Computed values

1. methylated a-SiO2 slab modeling SiOCH, bearing 2.8 Si-CH3 groups and 1.4 OH groups per nm², reaction O-H* + Ru(dmbd)(CO)3 → O-Ru(CO)3(dmbd·H)* (Ru(dmbd)(CO)3 = tricarbonyl(2,3-dimethylbutadiene)ruthenium), at a gas pressure of 10 Pa, in a 1.45 nm² simulation cell: transition-state theory on rev-vdW-DF2//r2SCAN+rVV10 (remark: this method missed its lab check on sticking probabilities; a lower path may exist; one patch of a glass that a learned potential made; the slab may have a lower form) Arrhenius activation energy at 250 °C, relative to the adsorbed state 1.10 eV, log10 of the surface reaction rate constant relative to the adsorbed state, k in s⁻¹, T = 250 °C 1.4, log10 of the reverse rate constant in s⁻¹ at 250 °C 2.4, lg(rf / s⁻¹) per site, reverse reaction excluded, T = 250 °C -8.5
2. (0001) surface of β-Si3N4 with 6.0 OH and 6.0 NH groups per square nanometre, reaction O-H* + Ru(EtCp)2 → O-Ru(EtCp)* + EtCpH (Ru(EtCp)2 = bis(ethylcyclopentadienyl)ruthenium), at a gas pressure of 10 Pa, in a 1.50 nm² simulation cell: transition-state theory on rev-vdW-DF2//r2SCAN+rVV10 (remark: this method missed its lab check on sticking probabilities; the slab has a lower form) Arrhenius activation energy at 250 °C, relative to the adsorbed state 1.59 eV, log10 of the surface reaction rate constant relative to the adsorbed state, k in s⁻¹, T = 250 °C -2.6, log10 of the reverse rate constant in s⁻¹ at 250 °C 12.2, log10 of the probability of reaction per gas-surface collision at 250 °C -17.6